| Formula | Space group | Case | Method | Remark | Result |
|---|---|---|---|---|---|
| trigonal W$_3$NbS$_3$Se$_5$ | P3m1, no. 156 | substitutional Cl impurity at the S site (site 1 of 3), 1-in-9 replacement | optB88-vdW | - | density of states within about 0.4 eV of the Fermi energy 0.311 states/eV per atom |
| rhombohedral Ti$_3$Hf$_4$N$_7$ | R3m, no. 160 | - | DFT (LDA) | - | density of states within about 0.4 eV of the Fermi energy 0.356 states/eV per atom |
| tetragonal Mo$_6$VNb | P4/mmm, no. 123 | substitutional W impurity at the Mo site (site 2 of 3), 1-in-24 replacement | vdW-DF-cx | - | density of states within about 0.4 eV of the Fermi energy 0.554 states/eV per atom |
| cubic IrNb$_3$ | Pm$\bar{3}$n, no. 223 | - | optB86b-vdW | - | density of states within about 0.4 eV of the Fermi energy 0.779 states/eV per atom |
| MgNb2Ir2 | P4/mbm | W substituting for Nb, 1 in 12 | vdW-DF3-opt2 | - | density of states within about 0.4 eV of the Fermi energy 0.636 states/eV per atom |
| ScSe5 | Cmcm | - | r²SCAN+D3(BJ) | doubtful | density of states within about 0.4 eV of the Fermi energy 0.359 states/eV per atom |
| tetragonal PtTi$_2$ | I4/mmm, no. 139 | - | OFR2 | - | density of states within about 0.4 eV of the Fermi energy 0.695 states/eV per atom |
| TiNbAl2 | P4/mmm | neutral Ti-on-Al antisite, 32-atom cell | DFT-HSE06 | - | density of states within about 0.4 eV of the Fermi energy 0.471 states/eV per atom |
| cubic Fe$_3$Al (triiron aluminide) | Fm$\bar{3}$m, no. 225 | substitutional Ga impurity at the Fe site (next to 8 Fe), 16.7% Ga substitution | optB86b-vdW | - | density of states within about 0.4 eV of the Fermi energy 1.061 states/eV per atom; spin polarization near E$_F$ 5.26 %; net spin magnetization integrated over the cell 2.515 μ_B; highest spin moment of any atom 1.999 μ_B |
| orthorhombic BiInTi$_6$ | Amm2, no. 38 | neutral antisite Ti on the In sublattice, 32-atom supercell | vdW-DF-cx | - | density of states within about 0.4 eV of the Fermi energy 1.294 states/eV per atom |
| W$_{2}$TiMoTe$_{8}$ | P1 | neutral Te$_\text{W}$, 24-atom supercell | DFT-HSE06 | - | density of states within about 0.4 eV of the Fermi energy 0.395 states/eV per atom |
| orthorhombic WZrSi | Pnma, no. 62 | - | r²SCAN+rVV10 | - | density of states within about 0.4 eV of the Fermi energy 0.387 states/eV per atom |